cubic BN by LDA -> energy relative to the P63/mmc phase -65.56 meV/atom